First-principles data

1. Ti2Pt3Zn (C2/m): SOGGA total magnetic moment per atom 0.09 μB/atom
2. Co4Rh2Ir(100) surface (#12), film thickness 12.7 Å: HSE12s total magnetic moment per atom 1.59 μB/atom
3. Co3Fe3Mn(11-20) surface (#160), film thickness 3.7 Å: DFT (r2SCAN) total magnetic moment per atom 2.68 μB/atom
4. SnNiMn(110) surface (#216), film thickness 10.2 Å: hybrid DFT (HSE06) total magnetic moment per atom 1.41 μB/atom
5. KGdPdO3 (C2/m), (100) surface, 18.8 Å film: DFT (r2SCAN) total magnetic moment per atom 1.17 μB/atom
6. V3NbO8 (#6): DFT (PBEsol) total magnetic moment per atom 0.33 μB/atom
7. Ni3Pt2Co2 (#166): DFT (PBEsol) total magnetic moment per atom 0.85 μB/atom
8. PtSn2VS7Te (#8): PBEsol+SOC total magnetic moment per atom 0.12 μB/atom
9. InNb2Ti2, (010) surface slab, film thickness ~11 Å, plane indexed on the ordered lattice, Ga replacing the outermost In atoms: DFT (r2SCAN) (remark: doubtful) total magnetic moment per atom 0.23 μB/atom
10. CuS2C2O6F6 (#2): r2SCAN+D3(BJ) total magnetic moment per atom 0.06 μB/atom
11. InCoIrSc(110) surface (#216), film thickness 4.4 Å: DFT (r2SCAN) total magnetic moment per atom 0.36 μB/atom
12. Al4Co5Fe, (110) surface slab, ~8 Å thick: DFT (PBEsol) total magnetic moment per atom 0.50 μB/atom
13. GaCuMn, (11-20) surface slab, thickness ≈ 8 Å, Ni substituted for the outermost Cu: hybrid DFT (HSE06) total magnetic moment per atom 1.46 μB/atom
14. Pt4Ni5 (C2/m), (110) surface, 10.0 Å film: DFT (r2SCAN) total magnetic moment per atom 0.71 μB/atom
15. Fe6Pt5Ni (Immm), (001) surface, 11.2 Å film: DFT (PBEsol) total magnetic moment per atom 1.64 μB/atom
16. Ca3MnGa3Ge2, (10-10) film, about 12 Å thick (on the ordered crystal's own axes), with Sr for the outermost Ca: DFT (r2SCAN) total magnetic moment per atom 0.42 μB/atom